Crystal, Space group, experimental value, Method, Result
GeS2, P42/nmc, "GeS2 (amorphous): optical gap 3.07 eV (298 K, Tauc gap)", DD-r²SCANH with spin-orbit coupling, calculated bandgap 2.71 eV
tetragonal MgMnSe₂, "P-4m2, no. 115", -, r2SCAN, calculated density 3.84 g/cm^3; ΔE vs. competing phases 7 meV per atom; cohesive energy (E_coh) 3.70 eV/atom